Calculated properties

DFT-r2SCAN predicts that P_S in Ag4TeO4S (#198) (1 out of 4) has a substitution energy of -2.01 eV.

DFT-HSE06 predicts that Ge substituting for Ta in MgTa2O6 (P42/mnm) (1 in 8) (remark: doubtful: it includes the strain energy of another functional's geometry) has a substitution energy of 7.63 eV.

MACE-MPA-0 (machine-learned potential) gives P_N in Zr5Al3N (#193) (1 out of 4) a substitution energy of 1.27 eV.

SCAN+rVV10 gives Lu_La in delafossite LaCuO2 (#166) (1 out of 8) (remark: doubtful: it includes the strain energy of another functional's geometry) a substitution energy of 0.24 eV.

SevenNet-l3i5+D3(BJ) (machine-learned potential) predicts that Fe_Mo (next to 5 S and 1 Te) in W2Mo2S7Te (#6) (1 out of 4) has a substitution energy of 1.45 eV.

r2SCAN+rVV10 predicts that Te_I in AgHgSI (#19) (1 out of 8) has a substitution energy of 1.89 eV.

DFT-HSE06 gives In_Si in Sc3SiC (#221) (1 out of 7) (remark: doubtful: it includes the strain energy of another functional's geometry) a substitution energy of -0.26 eV.

DFT-r2SCAN predicts that H_O (4-fold site) in o-hafnium oxide (#29) (1 out of 16) has a substitution energy of 6.37 eV.

r2SCAN+rVV10 predicts that Pb substituting for Mg (site 2 of 3) in CaMg5Pt6 (Cmmm) (1 in 15) (remark: doubtful: it includes the strain energy of another functional's geometry) has a substitution energy of 1.42 eV.

DFT-PBEsol gives Pb substituting for Nb in InNbO4 (P2/c) (1 in 4) a substitution energy of 8.67 eV.

mBEEF predicts that Cr_Si (9-fold site) in pentatantalum trisilicide (#69) (1 out of 12) (remark: doubtful: it includes the strain energy of another functional's geometry) has a substitution energy of 3.08 eV.

BEEF-vdW predicts that Ag_Pd in ZrPdAs (#194) (1 out of 12) has a substitution energy of 1.58 eV.

WC gives Se_O (4-fold site) in orthorhombic calcium metagermanate perovskite (1 out of 24) (remark: doubtful: it includes the strain energy of another functional's geometry) a substitution energy of 5.85 eV.

BLYP gives Sr_Ca in Ca2Pd3Zn (#166) (1 out of 8) (remark: doubtful: it includes the strain energy of another functional's geometry) a substitution energy of 0.34 eV.

rev-vdW-DF2 predicts that Bi_Se in cinnabar-type mercury selenide (#154) (1 out of 12) (remark: doubtful) has a substitution energy of 1.07 eV.

PET-OMat-S (machine-learned potential) gives Au substituting for Cr in Cr3Ge (Pm-3n) (1 in 24) a substitution energy of 2.48 eV.

DFT-HSE06 gives Cd substituting for In (11-fold site) in Pt2In3 (P-3m1) (1 in 18) a substitution energy of 0.24 eV.

PET-OMat-S (machine-learned potential) predicts that Br_S in SnSSe (#216) (1 out of 16) has a substitution energy of -0.55 eV.

AM05 gives Sn_In (site 1 of 3) in Pt3In2 (#194) (1 out of 16) (remark: doubtful: it includes the strain energy of another functional's geometry) a substitution energy of 0.00 eV.

rev-vdW-DF2 gives Sb_Se in a sheet of WMoS3Se (1 out of 6) (remark: doubtful: it includes the strain energy of another functional's geometry) a substitution energy of 2.17 eV.

DFT (LDA) gives Sb substituting for Te (next to 1 Ag and 2 In) in AgIn4AlTe8 (P-42m) (1 in 16) a substitution energy of 0.91 eV.

DFT-r2SCAN predicts that Ni_Mo (site 2 of 2) in β-magnesium molybdate (1 out of 4) has a substitution energy of 9.75 eV.

DFT-PBEsol predicts that Ga_In in copper indium telluride (#122) (1 out of 8) has a substitution energy of 0.01 eV.

DFT-r2SCAN gives Cu_Ni in δ-Al3Ni2 (#164) (1 out of 18) a substitution energy of 0.79 eV.

DFT-HSE06 predicts that P_Sb (next to 1 Al, 2 Ga and 1 In) in InGa4AlSb6 (#3) (1 out of 24) (remark: doubtful: it includes the strain energy of another functional's geometry) has a substitution energy of -0.23 eV.

rMS-RPBEl gives Ir_Sb in SnSb2Te4 (#166) (1 out of 8) (remark: doubtful: it includes the strain energy of another functional's geometry) a substitution energy of 0.56 eV.

DFT (LDA) predicts that Se_S (site 2 of 8) in TiMo2VS8 (#156) (1 out of 24) (remark: doubtful: it includes the strain energy of another functional's geometry) has a substitution energy of 0.62 eV.

DFT-HSE06 gives P_O in alpha-PbO2-type tin dioxide (#60) (1 out of 16) (remark: doubtful: it includes the strain energy of another functional's geometry) a substitution energy of 6.27 eV.

DFT-PBEsol gives S_O (4-fold site) in perovskite gadolinium nickelate (#62) (1 out of 24) a substitution energy of 3.25 eV.

SevenNet-0 (machine-learned potential) gives Ge_Si (next to 1 Si, 5 Ti and 3 Zr) in Zr2Ti3Si4 (#14) (1 out of 16) a substitution energy of 0.25 eV.

mBEEF gives Ge_O (site 3 of 4) in NbVO5 (#62) (1 out of 20) (remark: doubtful: it includes the strain energy of another functional's geometry) a substitution energy of 5.37 eV.

DFT-HSE06 gives Hf_Y in YZr11 (#191) (1 out of 4) a substitution energy of 0.09 eV.